Calculated properties

Task: estimate the DFT (r2SCAN) result for monoclinic Li5 S2 Se1 in C2/m, no. 12.
Answer: crystallographic density Dx 2.18 g/cm³, energy above the lowest-energy combination of other phases 59 meV/atom and cohesive energy 3.38 eV/atom

Experiment gives K2LiAlF6 (high-temperature form, P3m1) a density of 2.998 g/cm³ (single crystal, X-ray density, X-ray diffraction).
Task: estimate the DFT (r2SCAN) result for cubic K₂LiAlF₆ in Fm-3m, no. 225.
Answer: crystallographic density Dx 3.15 g/cm³, energy above the lowest-energy combination of other phases -34 meV/atom and cohesive energy 4.71 eV/atom